{"formula": "β-Ti3Au", "xc": "WC", "density of states within about 0.2 eV of the Fermi level [states/eV per atom]": 0.986}
{"formula": "Ni3Cu", "sg": "P4/mmm", "xc": "LDA", "density of states within about 0.2 eV of the Fermi level [states/eV per atom]": 1.351, "mean Fermi velocity [10⁵ m/s]": 2.263, "spin polarisation near the Fermi level [%]": -70.27, "largest spin moment on one atom [μB]": 0.591}
{"formula": "FeCr2SnO6", "sg": "R3", "xc": "r2SCAN+rVV10", "density of states within about 0.2 eV of the Fermi level [states/eV per atom]": 0.491, "spin polarisation near the Fermi level [%]": 99.98, "largest spin moment on one atom [μB]": 3.552}
{"formula": "CaRhZn2", "sg": "R3m", "xc": "HSE", "density of states within about 0.2 eV of the Fermi level [states/eV per atom]": 0.344, "mean Fermi velocity [10⁵ m/s]": 6.246}
{"formula": "YCu4Ga2", "sg": "I4/mmm", "xc": "LDA", "density of states within about 0.2 eV of the Fermi level [states/eV per atom]": 0.342}
{"formula": "TiN", "case": "+2.4% equibiaxial strain in (111)", "xc": "LDA", "density of states within about 0.2 eV of the Fermi level [states/eV per atom]": 0.415, "mean Fermi velocity [10⁵ m/s]": 6.987, "Drude plasma energy (mean over directions) [eV]": 7.735, "Drude plasma energy (in the basal plane) [eV]": 7.613, "Drude plasma energy (along c) [eV]": 7.973, "resistivity times mean free path, ρλ (mean over directions) [10⁻¹⁶ Ω m²]": 6.021, "lab value": "unstrained TiN (Fm-3m): plasma energy 7 eV"}
{"formula": "Ti3S2Te4", "sg": "P3m1", "xc": "vdW-DF3-opt2", "density of states within about 0.2 eV of the Fermi level [states/eV per atom]": 0.483}
{"formula": "Ba2TiTaO6", "sg": "Fm-3m", "xc": "LDA", "density of states within about 0.2 eV of the Fermi level [states/eV per atom]": 0.203}
{"formula": "rock-salt InN", "sg": "Fm-3m", "case": "-1.5% uniaxial strain along [110]", "xc": "GGA-PBEsol", "density of states within about 0.2 eV of the Fermi level [states/eV per atom]": 0.013, "energy relative to the unstrained cell [meV/atom]": 2.475, "uniaxial stress, positive in tension [GPa]": -4.269}
{"formula": "SrGa5", "sg": "P6/mmm", "xc": "AM05", "density of states within about 0.2 eV of the Fermi level [states/eV per atom]": 0.410}
{"formula": "Ca2Li3", "sg": "P-3m1", "xc": "MS1", "density of states within about 0.2 eV of the Fermi level [states/eV per atom]": 0.756}
{"formula": "Au2GaSb", "sg": "R-3m", "xc": "r²SCAN", "density of states within about 0.2 eV of the Fermi level [states/eV per atom]": 0.429, "mean Fermi velocity [10⁵ m/s]": 11.44, "Drude plasma energy (mean over directions) [eV]": 9.024, "Drude plasma energy (in the basal plane) [eV]": 8.609, "Drude plasma energy (along c) [eV]": 9.801, "resistivity times mean free path, ρλ (mean over directions) [10⁻¹⁶ Ω m²]": 7.850}
{"formula": "PtZnAgSb", "sg": "F-43m", "xc": "vdW-DF3-opt2", "density of states within about 0.2 eV of the Fermi level [states/eV per atom]": 0.585, "mean Fermi velocity [10⁵ m/s]": 5.670}
{"formula": "HfNbW2C4", "sg": "Cmmm", "xc": "GGA-PBEsol", "density of states within about 0.2 eV of the Fermi level [states/eV per atom]": 0.341, "shear modulus (Hill average) [GPa]": 213.3, "Young's modulus (Hill average) [GPa]": 528.5, "Poisson's ratio (Hill average)": 0.239, "longitudinal speed of sound in a polycrystal [km/s]": 6.864, "transverse speed of sound in a polycrystal [km/s]": 4.022}
{"formula": "Sc2ZnAl", "sg": "Fm-3m", "xc": "WC", "density of states within about 0.2 eV of the Fermi level [states/eV per atom]": 0.643, "mean Fermi velocity [10⁵ m/s]": 3.338}
{"formula": "Co2NiAl3", "sg": "C2/m", "case": "-3% equibiaxial strain in (001)", "xc": "r2SCAN+rVV10", "density of states within about 0.2 eV of the Fermi level [states/eV per atom]": 0.381, "energy relative to the unstrained cell [meV/atom]": 19.84, "mean in-plane stress, positive in tension [GPa]": -9.344}